[DFT (PBEsol)] H on O's site in a stack of monoclinic ZrO₂(010) between TiN(001) electrodes, 1.8 Å from the outermost atomic plane of the electrode at interface 1, coordinated by 1 Ti and 2 Zr, 9.2×10¹³ cm⁻² (remark: one site in one model; not checked against measurements): E_f at the electrode's EF (H₂ and O₂ molecule references) = 4.71 eV
[transition-state theory on r2SCAN+rVV10] amorphous Al₂O₃ with 7.2 OH per 100 Å² of surface, reaction Mo(CO)6 → Mo(CO)5* + CO at a full inhibitor layer of isopropanol (bound by iPrOH + OH* → C3H7O* + H2O; 3.6 per nm²), 1.11 nm² slab cell, gas phase at 10 Pa (remark: not checked against measurements; a surface atom is drawn up, over an unknown barrier; from a constrained structure, not a true saddle; one patch of a glass that a learned potential made; the final products' energy is unknown; the slab has a lower form; with estimated vibrations): log₁₀ of the net reaction rate per surface site (s⁻¹) at 150 °C, side reactions ignored = -48.1, log₁₀ of the net reaction rate per surface site (s⁻¹) at 250 °C, side reactions ignored = -39.0, log₁₀ of the net reaction rate per surface site (s⁻¹) at 350 °C, side reactions ignored = -32.7
[transition-state theory on HSE06-D3(BJ)//r2SCAN+rVV10] OH-terminated β-Ga₂O₃(010) with 5.8 terminal OH/nm² plus 5.8 bridging OH/nm², reaction OH* + EtSH → SEt* + H2O (surface group's replacement), 1.37 nm² slab cell (remark: not checked against measurements; the products lie above the transition state): log k (base 10, s⁻¹) referenced to the adsorbed state, T = 400 °C = 10.6
[optB88-vdW//rev-vdW-DF2] CH2N adsorbed on Ru(10-15) (remark: the same calculation in rev-vdW-DF2 missed its lab check): ΔE_form with CH₄, NH₃ and H₂ gases as the energy reference = 0.45 eV
[scalar-relativistic MP2] isolated system of one neutral iron atom and one neutral krypton atom, lowest potential curve found, separated-atom asymptote set to zero (remark: not checked against measurements; less sure, as one determinant describes the pair poorly): interaction energy at a separation of 2 Å = 2.292 eV, interaction energy at a separation of 2.2 Å = 1.296 eV, interaction energy at a separation of 2.4 Å = 0.899 eV
[r2SCAN meta-GGA] diamond-cubic Ge (Fd-3m), Al on Ge's site next to a vacancy of Ge, at the measured lattice, charge -3, atom: Al with 6 Ge at 2.72 to 2.73 Å, part of the defect: ground-state Bader charge of Al = 1.65 e
[PBEsol ΔSCF on r2SCAN+rVV10 geometries] silanol-terminated SiO₂ (α-cristobalite, (101) face) with 4.9 single ≡Si–OH sites per nm², Hf atom (in Br2HHfS; bonded to S and 2 Br, and to 2 O of the surface) of the adsorbed product of the step O-HfBr3* + H2S → O-HfBr2(SH)* + HBr (earlier: HfBr4 binds at O-H and loses Br as HBr), surface coverage 0.61 nm⁻² (remark: its lab check passed, but had no case like this; its calibration, in a metal, may not carry over; the product may have lower forms; less sure for a transition metal in a compound): Hf 4f7/2 binding energy (referenced to the vacuum level of the adsorbate-free surface, calibrated to one measured line) = 22.49 eV
[DD-PBE0 on HSE06 geometries] 4H-silicon carbide (P6₃mc), vacant C site adjacent to C-site F, 4H polytype, charge 0, spin 1/2, on the quasi-cubic site of C and the quasi-cubic site of C, about C1 symmetry, nucleus: Si with 3 C at 1.83 to 1.86 Å, with the most spin (remark: the isotropic part lacks core polarization): A_iso(²⁹Si) = -288 MHz, ²⁹Si anisotropic HFCC A_aniso (A∥ = A_iso + 2A_aniso) = -59.0 MHz
[RPBE//rev-vdW-DF2] the reaction Sc(cyclo[C(CH2)CHCHCHCH])* → Sc* + cyclo[C(CH2)CHCHCHCH]* on Al/Sc-terminated Al3Sc(111) precovered with 12.1 N per nm², 1.16 nm² cell (remark: the surface itself rearranges; the layer rearranges into a higher form than its reference, and a lower one may exist; the layer rearranges into a lower form than its reference; the layer has a lower arrangement that the search missed; counts from the reactant's rearranged layer; the top may be too high, as its layer is in a higher form than the reactant's; may include a further rebuilding of the surface): Ea of the reverse step, with the products adsorbed apart as the reference = 2.81 eV
[r2SCAN meta-GGA] wurtzite GaN (P63mc), Hg on Ga's site, in its lowest form at each charge (remark: not checked against measurements): relaxation volume in charge state 0 = 9.7 Å³, slope of the defect formation energy versus biaxial strain in the (001) plane (tensile positive) for charge state 0 = -143 meV/%, strain sensitivity of the defect formation energy under [100] uniaxial tensile stress, signed minimum over orientations (q = 0) = -82 meV/%, strain sensitivity of the defect formation energy under [100] uniaxial tensile stress, signed maximum over orientations (q = 0) = -32 meV/%
[DFT (PBEsol)] TiN (Fm-3m), randomly placed H atoms on N sites, 2.9 per 100 lattice sites, or 6% of the N sites: density = 5.45 g/cm³, volumetric strain with respect to the ideal crystal with an equal number of sites (error bar of at least 0.5 percentage points) = -0.1 %
[r2SCAN+rVV10] Lu-substituted wurtzite AlN (33.3% cation-site substitution), (0001) film, biaxial strain ε = +2%, one quasi-random cation arrangement in an Al₃₂Lu₁₆N₄₈ cell: density = 6.081 g/cm³, effective frequency of polar phonons polarised perpendicular to c = 557 cm⁻¹, effective polar phonon frequency along c = 449 cm⁻¹